SnTe₃ in P4/mmm by r2SCAN (remark: doubtful: the k-mesh, or the interpolation on it, may be too coarse) -> N(E) within ~0.2 eV of E_F 0.466 states/eV per atom, avg. Fermi velocity v_F 10.27 10⁵ m/s
SnAl₄Ni in P4/mmm by LDA -> N(E) within ~0.2 eV of E_F 0.317 states/eV per atom
Co4Ni in Immm, +2.4% biaxial strain in the (100) plane by r2SCAN -> N(E) within ~0.2 eV of E_F 0.889 states/eV per atom, spin polarization ratio near the Fermi energy -69.20 %, maximum site-projected spin moment 2.000 Bohr magnetons, strain energy E_s 16.45 meV/atom, direction-averaged in-plane stress σ_ip (positive for tension) 9.809 GPa
Ag₂LiMg₄ in R3̄m, constrained to the Mg₄PdAg₂ lattice by HSEsol+SOC -> N(E) within ~0.2 eV of E_F 0.317 states/eV per atom
Heusler FeCo2Ge in Fm-3m, +1.6% uniaxial strain along [111], other dimensions held by MS0 -> N(E) within ~0.2 eV of E_F 0.222 states/eV per atom, avg. Fermi velocity v_F 7.138 10⁵ m/s, spin polarization ratio near the Fermi energy 43.53 %, maximum site-projected spin moment 3.052 Bohr magnetons, strain energy E_s 3.458 meV/atom, stress along the uniaxial loading direction (positive for tension) 5.722 GPa
Mo₂NbHfN₄ in P3m1 by vdW-DF3-opt1 (remark: doubtful: the average over energy may be far from the value at the Fermi level itself, and can even change the other way) -> N(E) within ~0.2 eV of E_F 0.526 states/eV per atom
V2Pd in P4/nmm by WC -> N(E) within ~0.2 eV of E_F 0.921 states/eV per atom
W₄TaAl in Cmmm by MS-B86bl -> N(E) within ~0.2 eV of E_F 0.889 states/eV per atom
Ti₃S₂Se₃Te in P3m1, sheared by +1.8% between the [112̄0] and [11̄00] axes by r²SCAN+rVV10 -> N(E) within ~0.2 eV of E_F 0.290 states/eV per atom, strain energy E_s 1.092 meV/atom, shear stress τ 0.862 GPa
GaNiPt in P6₃/mmc by WC (remark: doubtful: the average over energy may be far from the value at the Fermi level itself, and can even change the other way) -> N(E) within ~0.2 eV of E_F 0.403 states/eV per atom
Au₇Fe in Fm3̄m by LDA (remark: not the ground state) -> N(E) within ~0.2 eV of E_F 1.125 states/eV per atom, spin polarization ratio near the Fermi energy -71.39 %, maximum site-projected spin moment 2.881 Bohr magnetons
SnCuAu₂ in R3m by HISS -> N(E) within ~0.2 eV of E_F 0.249 states/eV per atom, avg. Fermi velocity v_F 12.78 10⁵ m/s
GaAg₃Ba₂ in Pmm2 by r²SCAN+SOC -> N(E) within ~0.2 eV of E_F 0.613 states/eV per atom
ordered Hf₀.₅Zr₁.₅Pd in P4mm, external pressure of 8 GPa by r²SCAN+SOC -> N(E) within ~0.2 eV of E_F 0.597 states/eV per atom
AlZr₂ in P6₃/mmc, constrained to the Ti₂Al lattice by PBEsol -> N(E) within ~0.2 eV of E_F 0.758 states/eV per atom
Zr₃S₅Te in P3m1 by r²SCAN+D3(BJ)-ATM -> N(E) within ~0.2 eV of E_F 0.199 states/eV per atom
Ir₂TaMg in Fm3̄m by rev-vdW-DF2 -> N(E) within ~0.2 eV of E_F 0.943 states/eV per atom, avg. Fermi velocity v_F 3.057 10⁵ m/s
In₃CuLa₄ in Pmm2 by r²SCAN+rVV10 -> N(E) within ~0.2 eV of E_F 0.831 states/eV per atom
L12 ScIr3 in Pm-3m by r2SCAN -> N(E) within ~0.2 eV of E_F 0.978 states/eV per atom, avg. Fermi velocity v_F 4.101 10⁵ m/s
Al₂PtNb in P4/mmm by r2SCAN -> N(E) within ~0.2 eV of E_F 0.449 states/eV per atom, avg. Fermi velocity v_F 4.555 10⁵ m/s
IrFe₃ in Pm3̄n by PBEsol -> N(E) within ~0.2 eV of E_F 1.270 states/eV per atom, spin polarization ratio near the Fermi energy -2.58 %, G_H 88.03 GPa, Hill Young's modulus E_H 227.6 GPa, elastic stiffness constant C11 373.7 GPa, elastic stiffness constant C12 87.50 GPa
In₂Ni₄ScLa in P6̄m2, constrained to the LaYNi₄In₂ lattice by GAM -> N(E) within ~0.2 eV of E_F 0.845 states/eV per atom
LiTiTe2 in P-3m1 by GAM -> N(E) within ~0.2 eV of E_F 0.529 states/eV per atom, avg. Fermi velocity v_F 1.198 10⁵ m/s, spin polarization ratio near the Fermi energy 99.45 %, maximum site-projected spin moment 1.002 Bohr magnetons
ordered In₀.₈₇₅Al₀.₁₂₅ in Fm3̄m by LAK (remark: doubtful) -> N(E) within ~0.2 eV of E_F 0.460 states/eV per atom
Ru₃Nb₂La in P4/mmm, ε_biax = +2.4% in the (100) plane by LDA (VWN) -> N(E) within ~0.2 eV of E_F 0.717 states/eV per atom
YRu2In2C in P4/mmm by LDA -> N(E) within ~0.2 eV of E_F 0.556 states/eV per atom
In₂Cu₃PdZr₂ in P4̄m2 by r2SCAN -> N(E) within ~0.2 eV of E_F 0.238 states/eV per atom
ScZrPd4Ga2 in P-6m2 by HSEsol -> N(E) within ~0.2 eV of E_F 0.556 states/eV per atom
Ti₃Ge in Pm3̄n by MS-B86bl -> N(E) within ~0.2 eV of E_F 1.439 states/eV per atom
Nb₂C in P3̄m1, ε_biax = +2.4% in the (101̄0) plane by r2SCAN -> N(E) within ~0.2 eV of E_F 0.341 states/eV per atom, avg. Fermi velocity v_F 3.736 10⁵ m/s, strain energy E_s 18.56 meV/atom, direction-averaged in-plane stress σ_ip (positive for tension) 8.954 GPa
HgSn₃S₄ in Cmmm by optB88-vdW -> N(E) within ~0.2 eV of E_F 0.186 states/eV per atom
W₄SiC₂P in P6̄m2 by SCAN -> N(E) within ~0.2 eV of E_F 0.516 states/eV per atom